DFT results

ligand-transfer intermediate in the gas-phase reaction Ti(CH₃)Cl₃ + AlH(CH₃)₂ → TiH(CH₃)Cl₂ + Al(CH₃)₂Cl, total spin 0, having both the existing and the new bonds by r²SCAN-D4//ωB97X-D3(BJ) (remark: not checked against measurements) → enthalpy at 298 K relative to the separated reactants -88.4 kJ/mol
the reactant complex of the gas-phase protolysis Al(CH3CH(CH3)O)(CH3)2 + CH3C(O)OH → Al(CH3CH(CH3)O)(CH3C(O)O)(CH3) + CH4, singlet by ωB97M-V//ωB97X-D3(BJ) (remark: not checked against measurements) → enthalpy at 298 K relative to the separated reactants -85.1 kJ/mol
an intermediate of the gas-phase ligand exchange Hf(N(CH3)2)4 + AlH(CH3)2 → HfH(N(CH3)2)3 + Al(N(CH3)2)(CH3)2, singlet, with both the old and the new bonds by ωB97M-V//ωB97X-D3(BJ) (remark: not checked against measurements) → enthalpy at 298 K relative to the separated reactants -159.9 kJ/mol
product complex of the gas-phase reaction MoOCl4 + Si(OH)3(Si(OH)3) → MoO(Si(OH)3)Cl3 + SiCl(OH)3, singlet; second reactant: a molecular model of an oxygen vacancy, which is an Si-Si bond; surface modeled: silica by PW6B95-D3(BJ)//ωB97X-D3(BJ) (remark: not checked against measurements) → enthalpy at 298 K relative to the separated reactants -159.1 kJ/mol
product adduct Y(N(CH₃)₂)Cl₂···Al(N(CH₃)₂)2Cl of the gas-phase ligand exchange between YCl₃ and Al(N(CH₃)₂)3, spin singlet by ωB97M-V//ωB97X-D3(BJ) (remark: not checked against measurements) → enthalpy at 298 K relative to the separated reactants -229.6 kJ/mol
prereaction complex for gas-phase formation of SiCl₂(OH)₂ and H₂ from SiHCl₂OH and H₂O by protonolysis, spin singlet by r²SCAN-D4//ωB97X-D3(BJ) (remark: not checked against measurements) → enthalpy at 298 K relative to the separated reactants -30.7 kJ/mol
intermediate of the gas-phase ligand exchange PtH(CH3)2Cp + AlH3 → PtH2(CH3)Cp + AlH2(CH3), total spin 0, having both the existing and the new bonds by PBE0-D3(BJ)//ωB97X-D3(BJ) (remark: not checked against measurements) → enthalpy at 298 K relative to the separated reactants -39.4 kJ/mol
reactant complex of the gas-phase ligand exchange BH(CH3)2 + BH3 → BH2CH3 + BH2CH3, spin singlet by ωB97M-V//ωB97X-D3(BJ) (remark: not checked against measurements) → enthalpy at 298 K relative to the separated reactants -136.4 kJ/mol
gas-phase Sn(CH₃)₄ + BH₃ ligand-exchange product complex before dissociation into SnH(CH₃)₃ and BH₂CH₃, spin singlet by PBE0-D3(BJ)//ωB97X-D3(BJ) (remark: not checked against measurements) → enthalpy at 298 K relative to the separated reactants -91.0 kJ/mol
an intermediate of the gas-phase ligand exchange Sc(Me-amd)Cp2 + AlH3 → ScHCp2 + AlH2(Me-amd), singlet, with both the old and the new bonds; Me-amd: N,N'-dimethylacetamidinate by PBE0-D3(BJ)//ωB97X-D3(BJ) (remark: not checked against measurements) → enthalpy at 298 K relative to the separated reactants -158.2 kJ/mol
the reactant complex of the gas-phase abstraction Ir(acac)(cod) + CH3 → Ir(cyclo[CH2CH2CHCHCH2CHCHCH])(acac) + CH4, doublet; acac: acetylacetonate, cod: 1,5-cyclooctadiene by PBE0-D3(BJ)//ωB97X-D3(BJ) (remark: not checked against measurements) → enthalpy at 298 K relative to the separated reactants -72.1 kJ/mol
the reactant complex of the gas-phase oxidative addition Rh(acac) + H2S → RhH(acac)(SH), triplet; acac: acetylacetonate by PW6B95-D3(BJ)//ωB97X-D3(BJ) (remark: not checked against measurements; a ground state's spin is unsure) → enthalpy at 298 K relative to the separated reactants -99.2 kJ/mol
pre-reaction complex of the gas-phase ligand exchange Mo(C₂H₅)Cl₃ + Zn(C₂H₅)₂ → Mo(C₂H₅)₂Cl₂ + Zn(C₂H₅)Cl, on the triplet surface by PW6B95-D3(BJ)//ωB97X-D3(BJ) (ωB97X-V for some structures) (remark: not checked against measurements) → enthalpy at 298 K relative to the separated reactants -36.9 kJ/mol
reactant complex of the gas-phase ligand exchange SiH2(CH3)(N(CH3)2) + BH3 → SiH3N(CH3)2 + BH2CH3, spin singlet by r²SCAN-D4//ωB97X-D3(BJ) (remark: not checked against measurements) → enthalpy at 298 K relative to the separated reactants -142.5 kJ/mol
reactant complex of the gas-phase abstraction Rh(EtCp)(chd) + Br → Rh(cyclo[C(CH2CH2)CHCHCHCH])(chd) + HBr, doublet; chd: 1,3-cyclohexadiene by r²SCAN-D4//ωB97X-D3(BJ) (remark: not checked against measurements) → enthalpy at 298 K relative to the separated reactants -121.9 kJ/mol
reactant complex of the gas-phase silylation MoH2Cp2 + Si2Cl6 → MoH(SiCl3)Cp2 + SiHCl3, spin singlet by PW6B95-D3(BJ)//ωB97X-D3(BJ) (remark: not checked against measurements) → enthalpy at 298 K relative to the separated reactants -26.5 kJ/mol
an intermediate of the gas-phase ligand exchange Co(acac)2 + BCl3 → Co(acac)Cl + BCl2OC(CH3)(CHC(CH3)(O)), quartet, with both the old and the new bonds; acac: acetylacetonate by r²SCAN-D4//ωB97X-D3(BJ) (remark: not checked against measurements) → enthalpy at 298 K relative to the separated reactants -78.4 kJ/mol
ligand-transfer intermediate in the gas-phase reaction NbBr₅ + BCl₃ → NbBr₄Cl + BBrCl₂, total spin 0, having both the existing and the new bonds by PW6B95-D3(BJ)//ωB97X-D3(BJ) (remark: not checked against measurements) → enthalpy at 298 K relative to the separated reactants 2.8 kJ/mol
reactant complex of the gas-phase abstraction Cu(dmap)2 + CH3 → Cu(CH3N(CH3)CH2C(CH3)O)(dmap) + CH4, singlet; dmap: 1-dimethylamino-2-propoxide by r²SCAN-D4//ωB97X-D3(BJ) (remark: not checked against measurements) → enthalpy at 298 K relative to the separated reactants -72.5 kJ/mol
gas-phase InF₃ + In(CH₃)₃ ligand-exchange product complex before dissociation into In(CH₃)F₂ and In(CH₃)₂F, spin singlet by PW6B95-D3(BJ)//ωB97X-D3(BJ) (remark: not checked against measurements) → enthalpy at 298 K relative to the separated reactants -283.8 kJ/mol
prereaction complex for gas-phase formation of Al(C₂H₅)I₂ and C₂H₆ from Al(C₂H₅)₂I and HI by protonolysis, spin singlet by PBE0-D3(BJ)//ωB97X-D3(BJ) (remark: not checked against measurements) → enthalpy at 298 K relative to the separated reactants -29.1 kJ/mol
pre-reaction complex of the gas-phase ligand exchange Mo(CH₃)Cl₃ + Al(CH₃)₃ → Mo(CH₃)₂Cl₂ + Al(CH₃)₂Cl, on the triplet surface by ωB97M-V//ωB97X-D3(BJ) (remark: not checked against measurements) → enthalpy at 298 K relative to the separated reactants -36.0 kJ/mol
the reactant complex of the gas-phase oxidative addition Rh(C2H4)(acac) + HBr → RhH(C2H4)(acac)Br, singlet; acac: acetylacetonate by PW6B95-D3(BJ)//ωB97X-D3(BJ) (remark: not checked against measurements) → enthalpy at 298 K relative to the separated reactants -71.1 kJ/mol
gas-phase MoBr₄ + SiH₂I₂ ligand-exchange product complex before dissociation into MoBr₃I and SiH₂BrI, on the triplet surface by ωB97M-V//ωB97X-D3(BJ) (remark: not checked against measurements) → enthalpy at 298 K relative to the separated reactants -21.6 kJ/mol
gas-phase Ir(CH₃)₃F₃ + Al(CH₃)₃ ligand-exchange product complex before dissociation into Ir(CH₃)₄F₂ and Al(CH₃)₂F, spin doublet by ωB97M-V//ωB97X-D3(BJ) (remark: not checked against measurements; strong spin-orbit coupling is left out) → enthalpy at 298 K relative to the separated reactants -317.2 kJ/mol
pre-reaction complex of the gas-phase ligand exchange WOF₄ + Al(CH₃)₂Cl → WOClF₃ + Al(CH₃)₂F, spin singlet by PW6B95-D3(BJ)//ωB97X-D3(BJ) (ωB97X-V for some structures) (remark: not checked against measurements) → enthalpy at 298 K relative to the separated reactants -74.8 kJ/mol
the reactant complex of the gas-phase oxidative addition Ru(CH3)Cp(CO) + H2O → RuH(CH3)Cp(OH)(CO), singlet by PBE0-D3(BJ)//ωB97X-D3(BJ) (remark: not checked against measurements) → enthalpy at 298 K relative to the separated reactants -61.1 kJ/mol
the reactant complex of the gas-phase protolysis W(OH)3F3 + H2O → W(OH)4F2 + HF, singlet by PBE0-D3(BJ)//ωB97X-D3(BJ) (remark: not checked against measurements) → enthalpy at 298 K relative to the separated reactants -42.1 kJ/mol
the product complex of the gas-phase silylation Rh(EtCp)(cod) + SiH4 → Rh(SiH3)(cod) + EtCpH, singlet; EtCpH: 1-ethylcyclopentadiene, cod: 1,5-cyclooctadiene by PW6B95-D3(BJ)//ωB97X-D3(BJ) (remark: not checked against measurements) → enthalpy at 298 K relative to the separated reactants 34.8 kJ/mol
prereaction complex for gas-phase formation of Ta(CH₃O)₂(CH₃)Cl₂ and CH₄ from Ta(CH₃O)(CH₃)₂Cl₂ and CH₃OH by protonolysis, spin singlet by ωB97M-V//ωB97X-D3(BJ) (remark: not checked against measurements) → enthalpy at 298 K relative to the separated reactants -42.8 kJ/mol
the reactant complex of the gas-phase protolysis NbH3Cp2 + HCOOH → NbH2(HCOO)Cp2 + H2, singlet by ωB97M-V//ωB97X-D3(BJ) (remark: not checked against measurements) → enthalpy at 298 K relative to the separated reactants -36.5 kJ/mol
the product complex of the gas-phase ligand exchange Mo(CH3)2F4 + Al(CH3)3 → Mo(CH3)3F3 + Al(CH3)2F, singlet by PBE0-D3(BJ)//ωB97X-D3(BJ) (remark: not checked against measurements) → enthalpy at 298 K relative to the separated reactants -195.0 kJ/mol